Ta (tantalum) (Im-3m, no. 229), Re–vacancy pair, in the lowest form on its migration path by r2SCAN (remark: the same calculation in PBEsol missed its lab check) → V_rel -12.2 Å³
Si (silicon), substitutional Au dopant next to the Si self-interstitial, net spin 1 μB at charge 0 and 0 μB at charge -1, in a metastable form at charge 0 by HISS (remark: it has rearranged away from the named sites; one charge is never the lowest (negative U); other motions may carry the capture; one vibration describes it poorly; such barriers missed their lab check, and real ones can be far lower) → Marcus-theory energy barrier to hole capture, initial charge -1 0.11 eV
gas-phase dissociative electron attachment e⁻ + CoH(cod) → Co(cod) + H⁻, cod: 1,5-cyclooctadiene by r2SCAN-D4//ωB97X-D3(BJ) (remark: not checked against measurements; a ground state's spin is unsure) → thermochemical threshold at 0 K 1.82 eV
α-quartz SiO2 (P3221), S on O's site next to Sn on Si's site, charge -1, spin 1/2, about C1 symmetry, nucleus: O with 1 Si at 1.57 Å and 1 Sn at 2.00 Å, 2.0 Å from the atom with the most spin by r2SCAN on HSE06 geometries → electric quadrupole interaction constant eQV_zz/h of O-17 -4.78 MHz, spin-up minus spin-down electron count in the atom's Voronoi cell 0.008 electrons
intermediate in the aqueous cleavage of the Ge-Ge bond of Ge(GeH3)3-GeH3 (a cluster model of germanium) by OH⁻ with N(CH3)4⁺, 3 further explicit waters, etchant at 1 mol/L, its parts already together, direct path with no adduct; at this point: with the bond broken and a new group on the center by B3LYP-D4/C-PCM → Ge-Ge bond distance (bond to the leaving group) 4.412 angstrom, internuclear separation R(Ge–O) of the new bond 1.853 angstrom, new bond–leaving group bond angle 44 degrees
a perfect crystal of fcc Cu, pulled normal to (11-1) at 0 K with the lateral lattice held and no shear, in its smallest cell, which allows no slip, tension positive by RPBE → stress along the loading direction at 0% strain 0.0 GPa, stress along the loading direction at 3% strain 5.4 GPa, stress along the loading direction at 6% strain 9.6 GPa, stress along the loading direction at 9% strain 13.0 GPa, stress along the loading direction at 12% strain 15.6 GPa, stress along the loading direction at 15% strain 17.3 GPa
aqueous oxidation of the Si-Si bond of Si(BH3⁻)(SiH3)(OH)-SiH3 (a cluster model of silicon with boron) by H2O2, 3 further explicit waters, etchant at 1 mol/L, a second alternative to the lowest path found, multistep oxidation by r2SCAN-D4/SMD//B3LYP-D4 (remark: this method missed its lab check; rough, as a constrained structure stands in for a saddle) → free energy of activation ΔG_act (25 °C, max. rise from reactants or any prior minimum) 84.8 kJ mol⁻¹
single Nb atom adsorbed on Ru(10-10) by transition-state theory on RPBE with PBEsol's prefactor (remark: the same calculation in r2SCAN+rVV10 missed its lab check on barriers; the program warned about an electronic state; the slab's magnetism may be an artefact) → per-path rate constant for hopping in the lowest-barrier direction at 25 °C 2.5e+08 s⁻¹, per-path rate constant for hopping in the lowest-barrier direction at 100 °C 1.8e+09 s⁻¹, per-path rate constant for hopping in the lowest-barrier direction at 250 °C 1.8e+10 s⁻¹, per-path rate constant for hopping in the lowest-barrier direction at 400 °C 6.2e+10 s⁻¹
initially unpassivated molybdenum (211) surface with bromine adsorbed to an areal density of 1.0 atoms/nm², reaction Br(g) → Br(surface), 0.97 nm² cell by r2SCAN+rVV10 (remark: this method missed its lab check; r2SCAN+rVV10's magnetism here may be an artefact) → average reaction energy from zero to this coverage -4.42 eV
aqueous reaction of water with the SiO2 model cluster Si(OH)F2-OSiH3 that breaks the Si–O bond, 4 further explicit waters, in pure water, associative path by B3LYP-D4/C-PCM (remark: this method missed its lab check) → Gibbs energy change at 25 °C on going from the structure at the foot of the ωB97M-V barrier to the one at its top 45.2 kJ mol⁻¹
Nb3Al (Pm-3n), free-standing 0.64 nm thick (110) film, 7 atomic layers, both faces Nb-terminated and cut 0.92 Å above the next Al layer by RPBE on rescaled r2SCAN geometries (remark: this method missed its lab check on elements' work functions) → work function 3.38 eV
amorphous MgAl2O4, one triplet O2 molecule, at one cell's bottleneck, in a ring of 5 Al and 5 O atoms, centred 1.21 Å from the nearest atom of the undisturbed glass, closest contact O to Al 2.15 Å by r2SCAN on r2SCAN+rVV10 geometries (remark: not checked against measurements; a learned potential made the glass; bonds of the glass change; the search can miss sites where the gas takes an electron or reacts; for the intact gas, which may also react with the glass; the gas is partly an ion, which semilocal DFT favours; a lower path may be missing) → activation energy for permeation, from the gas phase to the top of the easiest path through the glass 3.32 eV, diffusion activation energy ED (maximum along the most favourable pathway through the glass, measured from the most stable site) 2.73 eV